crystal, case, functional, remark, ¹⁷O C_Q [MHz], quadrupolar asymmetry parameter ηQ
a-InGaZnO₄ (cooling rate 270 K/ps), "O atom (of a hydroxyl; neighbours Zn at 1.95 Å (which has 4 O), Zn at 2.11 Å (5 O), In at 2.35 Å (5 O); H at 0.972 Å; 0.97 Å from the defect) at interstitial H (charge -1; as a hydroxyl; nearest metals Zn at 2.4 Å, Zn at 2.5 Å, In at 2.7 Å, In at 2.8 Å and Ga at 3.2 Å)", LAK on r2SCAN geometries, "such values missed their lab check; a learned potential made the glass; metals trap two of the electrons, and in HSE06 such forms are almost never as stable as charge +1", -6.09, 0.32